Computed values

## amorphous SiO2 with 4.1 OH per 100 Å² of surface, reaction C4H10O3P* + H* → BuPO3H2 at a full inhibitor layer of butylphosphonic acid (bound by BuPO3H2 + OH* → PC4H10O3* + H2O; 3.4 per nm²), 1.45 nm² supercell
r2SCAN+rVV10 results
remark: one patch of a glass that a learned potential made; other bonds change too; the slab has a lower form
length of the new O-Si bond in the product: 1.67 Å